{"formula": "alpha-aluminum(III) oxide", "case": "(Cl_O + Zr_Al) complex, charge 0, spin 1, about C1 symmetry, nucleus: Cl with 3 Al at 2.11 to 2.26 Å and 1 Zr at 2.35 Å, part of the defect, 2.35 Å from the atom with the most spin", "xc": "HSE06", "remark": "the ground state is unsure; the isotropic part lacks core polarization; in a test radical the isotropic part was over 25% off the all-electron value", "³⁵Cl principal hyperfine coupling constant of smallest magnitude [MHz]": -2.28, "³⁵Cl principal hyperfine coupling constant of intermediate magnitude [MHz]": -5.22, "largest-magnitude principal value of the ³⁵Cl hyperfine tensor [MHz]": -8.06}